Computed values

crystal	symmetry	theory	result
CdWN$_2$	P6$_3$/mmc, no. 194	DFT-PBEsol	elastic constant C33 283.7 GPa; elastic constant C44 26.82 GPa; Poisson's ratio (Hill average) 0.338; longitudinal speed of sound in a polycrystal 5.085 km/s; transverse speed of sound in a polycrystal 2.518 km/s; elastic Debye temperature 375.5 K
IrPd5Si3	I-4m2	PET-OMat-S (machine-learned potential)	bulk modulus 165 GPa